[r²SCAN, initial state alone] Cs3BiO4 (cesium bismuth oxide) in Pnma, No. 62, element: Cs: average Cs 3d5/2 binding energy in the initial-state approximation = 721.85 eV, largest initial-state Cs 3d5/2 core-level shift between any two sites = 0.10 eV